Computed values

Task: estimate the r²SCAN ΔSCF on r²SCAN+rVV10 geometries result for an N atom (bonded to 2 C and Hf, and to In of the surface; one of 2 alike) of intact adsorbed HfCp(NMe2)3 on In₂O₃(111) (bixbyite, clean surface) (surface coverage 0.56 nm⁻²) (remark: not checked against measurements; at best metastable, as a reacted form is lower).
Answer: N 1s CLS referenced to N bonded to 2 C and Hf in free CpHf(NMe2)3, average of 3 like atoms 0.85 eV, initial-state N 1s binding energy shift vs. N bonded to 2 C and Hf in gas-phase HfCp(NMe2)3, mean of 3 such atoms 2.04 eV and screening part of the nitrogen 1s chemical shift, ref. N bound to 2 C and Hf in gaseous (C5H5)Hf(NMe2)3, averaged over 3 such atoms -1.19 eV

Task: estimate the PBEsol ΔSCF on r²SCAN+rVV10 geometries result for an N atom (in C6H16HfN2O; bonded to 2 C and Hf; N-C 1.44 to 1.45 Å, N-Hf 2.16 Å) of the adsorbed product of the step O-Hf(NEtMe)3* + O → O-HfO(NEtMe)2* + NEtMe (earlier: Hf(NEtMe)4 binds at O-H and loses NEtMe as HNEtMe) on low-cristobalite SiO₂ (101) facet terminated by single silanols at 4.9/nm² (surface coverage 0.61 nm⁻²) (remark: not checked against measurements; the product may have lower forms; less sure, as electrons probably drifted into a level that the hole pulls down; about the mean of a spin-split line).
Answer: N 1s CLS (reference: N bound to 2 C and 1 Hf in gas-phase TEMAHf) 1.00 eV

Q: What does r²SCAN ΔSCF give for the complex formed by a Si-for-B substitution and an O-for-N substitution in h-boron nitride in P6₃/mmc (at the measured lattice, charge -2, atom: N with 2 B at 1.42 to 1.43 Å and 1 Si at 1.79 Å, 1.6 Å from the defect) (remark: such values missed their lab check)?
A: The N 1s core-level shift relative to the perfect crystal is -2.06 eV, the N 1s BE shift due to initial-state effects, relative to the perfect lattice is -1.83 eV and the final-state relaxation contribution to the N 1s BE shift from the perfect-lattice value is -0.23 eV.

Q: What does PBEsol ΔSCF on r²SCAN+rVV10 geometries give for an N atom (in C2H6N; bonded to 2 C, and to Al of the surface) of reacted ZrCp(NMe2)3 (split into C9H17N2Zr (on Al and N) and C2H6N (on Al)) on clean AlN(10-10) (surface coverage 0.59 nm⁻²) (remark: not checked against measurements; other products may be lower)?
A: The N 1s core-level binding-energy shift relative to N bonded to 2 C and Zr in gaseous ZrCp(NMe2)3, averaged over 3 such atoms is -0.46 eV.

Task: estimate the r²SCAN ΔSCF on r²SCAN+rVV10 geometries result for an N atom (bonded to 2 C and Hf, and to Si of the surface) of intact adsorbed Hf(NMe2)4 on a-Si₃N₄ with 4.3 F/nm² and 4.3 NH/nm² (surface coverage 0.86 nm⁻²) (remark: not checked against measurements; one small patch, and a learned potential made the glass; the surface is metastable, as it has a lower form).
Answer: N 1s core-electron binding energy shift (ΔCEBE) relative to N coordinated by 2 C and one Hf in the free TDMAH molecule 0.85 eV, N 1s core-level shift in the initial-state approximation, referenced to N bonded to 2 C and Hf in gas-phase Hf[N(CH3)2]4 1.87 eV and core-hole screening contribution to the N 1s core-level shift with respect to N bound to 2 C and Hf in gas-phase TDMAH -1.02 eV

Task: estimate the r²SCAN ΔSCF on r²SCAN+rVV10 geometries result for an N atom (bonded to 2 C and W, and to Mo of the surface) of intact adsorbed W(NtBu)2(NMe2)2 on adsorbate-free Mo(110) (surface coverage 0.65 nm⁻²) (remark: not checked against measurements; partly dissociated, with a bond stretched by over 18%; at best metastable, as a reacted form is lower).
Answer: core-level N 1s binding-energy shift (relative to N bonded to 2 C and W in gaseous W(NtBu)2(NMe2)2, after adding the adsorbate-free surface's work function) -0.55 eV, initial-state part of the N 1s shift (relative to N bonded to 2 C and W in gaseous W(NtBu)2(NMe2)2, after adding the adsorbate-free surface's work function) 1.55 eV and final-state (screening) part of the N 1s shift (relative to N bonded to 2 C and W in gaseous W(NtBu)2(NMe2)2, after adding the adsorbate-free surface's work function) -2.10 eV

Task: estimate the PBEsol ΔSCF on r²SCAN geometries result for the complex formed by Cu in an interstitial position and a N-for-O substitution in monoclinic hafnium dioxide in P2₁/c (charge 0, on the O site with 4 Hf at 2.14 to 2.25 Å, atom: N with 1 Cu at 1.92 Å and 4 Hf at 2.16 to 2.27 Å, part of the defect) (remark: such values missed their lab check).
Answer: N 1s core-level binding energy shift relative to substitutional N on the O site in charge state -1 0.87 eV

Task: estimate the HSE06 ΔSCF on r²SCAN geometries result for N on O's site next to Si on Al's site in alpha-Al2O3 in R-3c (charge -2, atom: N with 1 Si at 1.69 Å and 3 Al at 1.88 to 1.96 Å, part of the defect) (remark: such values missed their lab check).
Answer: N 1s core-level binding energy shift relative to substitutional N on the O site in charge state -1 0.63 eV

Q: What does HSE06 ΔSCF give for an N atom (bonded to 4 Ga at 1.89 to 1.99 Å; 3.2 Å from the defect's centre; 1.6 Å into the GaN from the interface at the Ga face (0001) of GaN) at an N vacancy with added H (charge +2; 1.4 Å into the GaN from the interface at the Ga face (0001) of GaN) in a stack of Al₀.₂₅Ga₀.₇₅N/GaN(0001) with the Al₀.₂₅Ga₀.₇₅N coherently strained to the substrate (remark: atoms' shifts narrowly missed their lab check; one small model of the interface; the alloy is an ordered stand-in; the passivant doesn't stay bonded at the defect)?
A: The N 1s BE shift vs. the same atom without the defect is 0.89 eV.

Task: estimate the PBEsol ΔSCF on r²SCAN geometries result for N on C's site next to S on C's site in 4H-SiC in P63mc (4H polytype, charge +1, on the C site with 4 Si at 1.88 to 1.90 Å and the C site with 4 Si at 1.89 Å, atom: N with 4 Si at 1.82 to 2.06 Å, part of the defect) (remark: such values missed their lab check).
Answer: N 1s core-level binding energy shift relative to substitutional N on the C site in charge state +1 -0.76 eV

Q: What does r²SCAN ΔSCF on r²SCAN+rVV10 geometries give for an N atom (in C8H20N2OTa; bonded to 2 C and Ta) of the adsorbed product of the step O-Ta(NtBu)(NEt2)2* + H2O → O-Ta(NtBu)(NEt2)(OH)* + HNEt2 (earlier: Ta(NtBu)(NEt2)3 binds at O-H and loses NEt2 as HNEt2) on amorphous InGaZnO4 with 6.9 OH per nm² (coverage 0.86 per nm²) (remark: not checked against measurements; one small patch, and a learned potential made the glass; the surface is metastable, as it has a lower form; the product may have lower forms)?
A: The N 1s core-level shift relative to N bonded to 2 C and Ta in gas-phase Ta(NtBu)(NEt2)3 is -0.81 eV, the initial-state part of the N 1s shift (relative to N bonded to 2 C and Ta in gaseous Ta(NtBu)(NEt2)3) is 0.02 eV and the final-state (screening) part of the N 1s shift (relative to N bonded to 2 C and Ta in gaseous Ta(NtBu)(NEt2)3) is -0.83 eV.

Task: estimate the HSE06 ΔSCF result for an N atom (bonded to 1 H at 1.01 Å and 3 Ga at 1.95 to 1.96 Å; bonded to the added H; 4.0 Å into the Al0.25Ga0.75N from the interface at the metal face (0001) of Al0.25Ga0.75N) at interstitial H (charge +1; 3.9 Å into the Al0.25Ga0.75N from the interface at the metal face (0001) of Al0.25Ga0.75N) in a stack of Si₃N₄ on polar Al₀.₂₅Ga₀.₇₅N surfaces (remark: atoms' shifts narrowly missed their lab check; one small model of the interface).
Answer: N 1s BE shift vs. the same atom without the defect 1.31 eV